r2SCAN's bands fitted to HSE06's (with spin-orbit coupling) gives CdMgGe2P4 (I-4, #82) an energy gap Eg of the band structure used, at the HSE06+SOC level of 2.14 eV. r2SCAN's bands fitted to HSE06's (with spin-orbit coupling) gives Bi2OS2 (P4/nmm, #129) an energy gap Eg of the band structure used, at the HSE06+SOC level of 0.64 eV.